Computed values

Q: What does r²SCAN+rVV10 give for Na₂NiO₂ (space group I4/mmm)?
A: The largest atomic moment is 1.32 μB, the magnetisation is 0.00 T and the lead of parallel spins over the best other order is -26 meV per magnetic atom.

Q: What does r2SCAN meta-GGA give for FeMnRh₅Zr (space group P4/mmm)?
A: The largest atomic moment is 3.72 μB, the magnetisation is 0.00 T, the size of the spin polarisation at Fermi level is 0.0 % and the lead of parallel spins over the best other order is -88 meV per magnetic atom.

Task: estimate the r2SCAN meta-GGA result for H₂Mn₃NaO₆ (space group C2/m).
Answer: largest atomic moment 3.24 μB, magnetisation 0.00 T and lead of parallel spins over the best other order -63 meV per magnetic atom

Task: estimate the r2SCAN meta-GGA result for Cs3Cu2O5 (space group C2/m) (remark: the magnetic order is undecided).
Answer: largest atomic moment 0.44 μB, magnetisation 0.00 T and lead of parallel spins over the best other order 0.0 meV per magnetic atom

Q: What does r2SCAN meta-GGA give for KMnTe₂ (space group I-4m2)?
A: The largest atomic moment is 4.15 μB, the magnetisation is 0.35 T, the size of the spin polarisation at Fermi level is 100 % and the lead of parallel spins over the best other order is 32.3 meV per magnetic atom.

Q: What does HSEsol give for Cl₃RbSc (space group P6₃/mmc)?
A: The largest atomic moment is 0.36 μB and the magnetisation is 0.00 T.

Task: estimate the r²SCAN+U result for MnO₆Ta₃ (space group Immm) (remark: the magnetic order is undecided).
Answer: largest atomic moment 4.32 μB, magnetisation 0.00 T, size of the spin polarisation at Fermi level 0.0 % and lead of parallel spins over the best other order -4 meV per magnetic atom

Q: What does r²SCAN+U give for BaFe₄O₈Pb (space group P312)?
A: The largest atomic moment is 3.64 μB, the magnetisation is 0.00 T and the lead of parallel spins over the best other order is -362 meV per magnetic atom.

Q: What does r2SCAN meta-GGA give for F₆MnOs (space group P-1)?
A: The largest atomic moment is 4.14 μB and the magnetisation is 0.33 T.

Task: estimate the r²SCAN+U result for AlH₆O₁₂U₃ (space group R-3).
Answer: largest atomic moment 0.85 μB, magnetisation 0.00 T and lead of parallel spins over the best other order -8 meV per magnetic atom

Q: What does r²SCAN+U give for NiO₈RuSr₄ (space group Cmmm)?
A: The largest atomic moment is 1.54 μB and the lead of parallel spins over the best other order is 3 meV per magnetic atom.

Q: What does HSE06 hybrid DFT give for CaO₆Si₂V (space group C2/c)?
A: The largest atomic moment is 2.23 μB, the magnetisation is 0.00 T and the lead of parallel spins over the best other order is -69 meV per magnetic atom.

Q: What does r2SCAN meta-GGA give for CdCrSe₂ (space group Cm) (remark: the magnetic order is undecided)?
A: The largest atomic moment is 3.54 μB, the magnetisation is 0.48 T, the size of the spin polarisation at Fermi level is 100 % and the lead of parallel spins over the best other order is 1 meV per magnetic atom.

Q: What does DFT (PBE) give for Fe2Co2N (space group P4/mmm)?
A: The largest atomic moment is 2.18 μB, the magnetisation is 1.73 T, the size of the spin polarisation at Fermi level is 46 % and the lead of parallel spins over the best other order is 71 meV per magnetic atom.

Q: What does r2SCAN meta-GGA give for Br₃S₄Si₂Ti (space group Imma) (remark: the magnetic order is undecided)?
A: The largest atomic moment is 0.07 μB, the magnetisation is 0.00 T, the size of the spin polarisation at Fermi level is 33 % and the lead of parallel spins over the best other order is 3 meV per magnetic atom.

Q: What does r2SCAN meta-GGA give for SrMnN2 (space group I-42d)?
A: The largest atomic moment is 2.50 μB, the magnetisation is 0.62 T, the size of the spin polarisation at Fermi level is 100 % and the lead of parallel spins over the best other order is 10 meV per magnetic atom.

Task: estimate the r2SCAN meta-GGA result for Cu₂Ga₇Mn₁₁ (space group P4/mmm) (remark: the magnetic order is undecided).
Answer: largest atomic moment 3.81 μB, magnetisation 0.15 T, size of the spin polarisation at Fermi level 15 % and lead of parallel spins over the best other order -52 meV per magnetic atom

Task: estimate the DFT (PBE) result for ScSiSm (space group P4/nmm) (remark: 4f moments left out).
Answer: largest atomic moment 0.24 μB, magnetisation 0.16 T, size of the spin polarisation at Fermi level 44 % and lead of parallel spins over the best other order 15.8 meV per magnetic atom

Task: estimate the r²SCAN+U result for Mn₂Na₃O₁₂Sb₃ (space group R3) (remark: the magnetic order is undecided).
Answer: largest atomic moment 4.26 μB, magnetisation 0.10 T and lead of parallel spins over the best other order -8 meV per magnetic atom

Q: What does r2SCAN meta-GGA give for double perovskite La₂MgMnO₆?
A: The largest atomic moment is 2.47 μB, the magnetisation is 0.00 T and the lead of parallel spins over the best other order is -5 meV per magnetic atom.

Task: estimate the r2SCAN meta-GGA result for F₆FeNiRb (space group P-6m2).
Answer: largest atomic moment 3.93 μB, magnetisation 0.00 T and lead of parallel spins over the best other order -59 meV per magnetic atom

Q: What does r2SCAN meta-GGA give for Li₂NbO₆Os (space group R3)?
A: The largest atomic moment is 1.24 μB, the magnetisation is 0.00 T and the lead of parallel spins over the best other order is -91.7 meV per magnetic atom.

Q: What does r²SCAN+rVV10 give for KNb₂O₄ (space group Pmm2)?
A: The largest atomic moment is 0.10 μB, the magnetisation is 0.04 T, the size of the spin polarisation at Fermi level is 41 % and the lead of parallel spins over the best other order is 13 meV per magnetic atom.

Q: What does r2SCAN meta-GGA give for EuGe₂Ir₄ (space group Cmmm)?
A: The largest atomic moment is 6.71 μB, the magnetisation is 0.66 T, the size of the spin polarisation at Fermi level is 39 % and the lead of parallel spins over the best other order is 3 meV per magnetic atom.